Crystal & Space group & Theory & Result \\
\hline
RhBa$_{12}$Na$_{15}$As$_{16}$ & Cm & r²SCANh & mass density 4.47 g/cc; E$_{hull}$ (compound itself excluded from the hull) 37 meV atom⁻¹ \\
Cr$_5$Sr$_5$O$_{14}$ & R$\bar{3}$m & r²SCAN+rVV10 & mass density 5.15 g/cc; E$_{hull}$ (compound itself excluded from the hull) 6 meV atom⁻¹; E$_{coh}$ 5.62 eV/atom; density of states at the Fermi level 0.41 per eV per atom \\